First-principles data

formula	space group	system	functional	result
Al3PAs2	Imm2, orthorhombic	at the lattice parameters of Ga3PAs2	GFN1-xTB (tight binding)	bulk modulus B0 41 GPa
Bi2Sb4Te9	-	two-dimensional structure, ε_biax = -2% in plane	rSCAN	ionization potential 5.2 eV